Calculated properties

The reaction O-H* + Hf(OtBu)4 → O-Hf(OtBu)3* + tBuOH (Hf(OtBu)4 = tetrakis(tert-butoxo)hafnium) at a full inhibitor layer of acetic acid (bound by AcOH + OH* → C2H3O2* + H2O; 3.4 per nm²), less one molecule per cell, on non-crystalline SiO<sub>2</sub> with 4.1 surface OH groups per square nanometer (1.45 nm² supercell) was studied in rev-vdW-DF2//r²SCAN+rVV10 (remark: not checked against measurements; one patch of a glass that a learned potential made; the slab has a lower form), where its reaction energy to the adsorbed products, relative to the separated reactants equals -1.08 eV.
Within r²SCAN+rVV10, a free-standing (112) film of 6 cation layers cut from anatase (I41/amd) TiO2 (with 2 H2O taken up on each face per 29 Å² cell) (remark: the same calculation in HSE06 missed its lab check; sensitive to the arrangement of H; the k-mesh can miss a band edge) is found to have an IE from the bulk valence band edge (two-face mean) of 6.58 eV.
Within r²SCAN+rVV10, the reaction TiCl4 → TiCl4* (between the inhibitors) at a full inhibitor layer of bis(dimethylamino)dimethylsilane (bound by SiMe2(NMe2)2 → SiC6H17N2* + ½ H2; 1.9 per nm²) on bare Ru(0001) (1.57 nm² cell) (remark: not checked against measurements; the inhibitors move aside, over an unknown barrier; the top may be a constrained point on the way into the layer) is found to have a ΔE<sub>TS</sub> (vs. separated reactants) of -0.97 eV.
ZB Al<sub>0.75</sub>Sc<sub>0.25</sub>N:Ca (Ca on 6.25% of cation sites, compensating V_N on 2.08% of N sites) (σ = 0, single SQS configuration, Al<sub>33</sub>Sc<sub>12</sub>Ca<sub>3</sub>N<sub>47</sub>) was studied in DFT (LDA) (remark: the same calculation in HSE06 missed its lab check), where its calculated VBM–CBM gap (counting any defect levels) equals 1.24 eV.
Cu(dmap)2 adsorbed on Al-terminated θ-CuAl2(001) precovered with 1.6 dmap per nm² (1.83 nm² cell, dmap: 1-dimethylamino-2-propoxide) was studied in rev-vdW-DF2 (remark: the layer rearranges into a higher form than its reference, and a lower one may exist), where its longest intra-adsorbate C-N bond length equals 1.49 Å and its d_Cu–N of the adsorbed species equals 2.16 Å.
The reaction O-H* + MoO2Cl2 → O-MoO2Cl* + HCl (first ligand exchange) on hydroxylated monoclinic HfO<sub>2</sub>(001) with 7.6×10¹⁴ cm⁻² bridging OH groups (1.06 nm² surface cell) was studied in rev-vdW-DF2//r²SCAN+rVV10 (remark: not checked against measurements), where its E<sub>ads</sub> of the unreacted molecule (negative = bound) equals -1.66 eV, its reaction energy after desorption of the gaseous product, relative to the separated reactants equals -1.16 eV, its energy change from separated reactants to products still adsorbed on the surface equals -1.52 eV and its E<sub>des</sub> of the gaseous product equals 0.36 eV.
Bi(NMe2)3 adsorbed on hydroxylated α-Al2O3(0001), with 15.3 bridging OH per nm² (molecularly adsorbed at 0.73 per nm²) was studied in r²SCAN+rVV10, where its O-H(surf)···N hydrogen bond length (shortest, H···N) equals 1.81 Å, its largest change in Bi-N bond length on adsorption equals 0.059 Å and its largest change in C-N bond length on adsorption equals 0.019 Å.
the transition state of the gas-phase abstraction Ru(cymene)(tmm) + H → Ru(cyclo[C(CH(CH2)(CH3))CHCHC(CH3)CHCH])(tmm) + H2 (doublet path; cymene: p-cymene, tmm: trimethylenemethane) was studied in ωB97X-D3(BJ), where its absolute value of the imaginary frequency equals 1368 1/cm, its Hirshfeld group charge Q of the atoms originating from the first reactant equals 0.04 e and its summed atomic spin populations Σρ_spin of the reactant 1 fragment equals 0.62.
Within HSE06+D3(BJ)//r²SCAN+rVV10, 4-atom tantalum cluster on an unsupported MoS<sub>2</sub> monolayer with one out of 16 upper-layer S atoms missing (no chemical reaction with the support) (remark: the same calculation in r2SCAN+rVV10 missed its lab check; rests on an intact structure that is metastable against reacting with the surface; the flat form isn't level) is found to have an energy of the heaped or upright form less the flat-lying form of 1.14 eV.
Within LAK on r²SCAN geometries, an O atom (bonded to 2 In and 1 Ga; 3.93 Å from the defect) at interstitial H (charge -1; as H on metal; nearest metals Zn at 1.7 Å, In at 1.9 Å, Zn at 2.6 Å, Ga at 2.8 Å and Ga at 3.0 Å) in amorphous InGaZnO4 (cooled at 270 K/ps) (remark: such values missed their lab check; a learned potential made the glass; usually not the lowest form at this charge) is found to have a ¹⁷O C_Q of 5.27 MHz.
N-precovered Mo(110) (10.7 N per nm²) with adsorbed CO (surface cell area 1.12 nm²) was studied in rev-vdW-DF2 (remark: this method missed its lab check on clean surfaces; the layer has a lower arrangement that the search missed), where its adsorption energy (negative values indicate binding) equals -1.04 eV and its coverage-induced change in adsorption energy from the clean surface (positive if weaker) equals 0.94 eV.
Within LAK, LuAuGe (P63mc) (r2SCAN structure) is found to have a mean Fermi velocity v<sub>F</sub> of 4.65 ×10⁵ m/s.
(CH3)2AlCl adsorbed on Si(100)-(2×1) with each dimer atom bonded to a single F (molecularly adsorbed at 0.85 per nm²) was studied in RPBE-D3//r²SCAN+rVV10 (remark: not checked against measurements; counts from the monomer, though the vapour can be largely dimers; at best metastable, as a reacted form is lower in r2SCAN+rVV10), where its E<sub>ads</sub> (negative for stable adsorption) equals -0.54 eV.
Interstitial Cu (Cu<sub>i</sub>) diffusion in TaN (tantalum nitride) (P-6m2) was studied in RPBE on r²SCAN geometries (remark: not checked against measurements; a lower path may be missing), where its activation energy for migration in three dimensions equals 3.43 eV and its highest saddle-point energy along the Cu diffusion path relative to bulk Cu equals 11.11 eV.
Si–H oxidation in Si(SiH<sub>3</sub>)<sub>2</sub>(OH)–H (Si cluster model) by H<sub>2</sub>O<sub>2</sub>(aq) (microsolvated by 3 additional waters, etchant at 1 mol L⁻¹, alternative to the lowest-energy path found, oxidation in a single step) was studied in DLPNO-CCSD(T)/CBS//B3LYP-D4 plus ωB97M-V/SMD solvation (remark: this method missed its lab check), where its largest free energy barrier at 25 °C measured from the reactants or any preceding minimum equals 141.4 kJ mol⁻¹.
Mo(NH<sub>2</sub>)Br adsorbed on the Mo/N-terminated (001) surface of β-Mo<sub>2</sub>N was studied in rev-vdW-DF2 (remark: the program warned about an electronic state), where its net Bader charge of the adsorbate equals -0.48 e, its ΔΦ (after minus before adsorption) at one adsorbate per 1.08 nm² equals -0.27 eV and its highest harmonic vibrational frequency of the adsorbate equals 3404 1/cm.